Computed values

Compound & Space group & Case & experiment & Theory & Result \\
\hline
ordered Ga0.2Al0.8Sb & Imm2, orthorhombic & (010) slab, 10.9 Å thick film & Ga0.2Al0.8Sb (alloy, F-43m): band gap = 1.49 eV (300 K, cast ingot, p-type 8.6e17 to 2.8e18 cm-3, optical) & HSE06@PBE & calculated direct gap Eg,dir 1.756 eV \\
Ga2AlSb3 & Imm2 & (100) surface, 4.3 Å film & - & PBEsol & mean nearest-neighbor separation 2.609 Å; distance between the top and bottom atomic planes of the slab 2.785 Å; closest atom–atom distance 2.601 Å \\